ordered Sn0.3Ge0.3Si0.4 (Imm2, No. 44) by DFT-PBE => distance from tin to the furthest atom in its first coordination sphere 2.798 Å
ZrSnO4 (zirconium tin oxide) (Cmmm, No. 65), -2% biaxial strain in the (010) plane by DFT-PBEsol => distance from tin to the furthest atom in its first coordination sphere 2.072 Å
ordered Sn1.5Ge1.5N4 (C2, No. 5), +0.5% uniaxial strain along [100] by DFT (r2SCAN) => distance from tin to the furthest atom in its first coordination sphere 2.072 Å, average transverse strain -0.120 %
PdNiSn2 (Pmc21), +1.5% uniaxial strain along [010] by DFT-PBEsol => distance from tin to the furthest atom in its first coordination sphere 2.898 Å, average transverse strain -0.504 %
Ba3Ti2SnO9 (barium titanium tin oxide) (Pmm2, No. 25), +3% uniaxial strain along [010] by DFT-PBEsol => distance from tin to the furthest atom in its first coordination sphere 2.166 Å, average transverse strain -0.846 %
SnPtS4 (tin platinum sulfide) (P2/m, No. 10), -2.25% biaxial strain in the (001) plane by PBE+D3(BJ) => distance from tin to the furthest atom in its first coordination sphere 2.565 Å, ε⊥ (normal to the (001) plane) 1.027 %
α-SnSe (Pnma, No. 62), +1.2% biaxial strain in the (100) plane by rev-vdW-DF2 => distance from tin to the furthest atom in its first coordination sphere 2.839 Å, ε⊥ (normal to the (100) plane) -0.564 %
Ag5NiSn2 (Pmm2), +0.8% uniaxial strain along [001] by DFT (LDA) => distance from tin to the furthest atom in its first coordination sphere 3.037 Å, average transverse strain -0.276 %
Sn4GeSi3 (Pmm2), -2.4% biaxial strain in the (010) plane by DFT (r2SCAN) => distance from tin to the furthest atom in its first coordination sphere 2.740 Å, ε⊥ (normal to the (010) plane) 1.486 %
intermetallic In3Sn2 (Fmmm, No. 69) by DFT-PBEsol => distance from tin to the furthest atom in its first coordination sphere 3.452 Å
NbSnS2Se2 (P2/m, No. 10), -0.8% biaxial strain in the (100) plane by PBE+D3(BJ) => distance from tin to the furthest atom in its first coordination sphere 2.733 Å, ε⊥ (normal to the (100) plane) 0.616 %
Ag3Cu3Sn2 (Pm), -1.5% uniaxial strain along [010] by DFT (LDA) => distance from tin to the furthest atom in its first coordination sphere 3.050 Å, average transverse strain 0.684 %